First-principles data

At the DFT-PBEsol level, ScAuAl [P-62c, No. 190] shows a near-Fermi-level density of states (DOS, window half-width ≈ 0.4 eV) of 0.460 states/eV per atom.
At the DFT-PBEsol level, Pd2Au12AlIn [Cmmm, No. 65] shows a V/N of 16.7 A^3/atom.
According to vdW-DF2, the (100) surface of BaAl2Ge2 [I4/mmm] (6.4 Å film) (remark: doubtful: it includes the strain energy of another functional's geometry) has a γ_surf of 0.51 J/m2.
At the DFT-PBEsol level, the (110) Ca2YZn3 surface [P4/mmm, No. 123] (slab thickness = 7.6 Å) shows a theoretical bandgap energy of 0.00 eV.